Computed values

With LDA, we obtain for Sn$_3$CGe$_2$ (I$\bar{4}$m2) an elastic Debye temperature θ$_D$ of 306.8 K.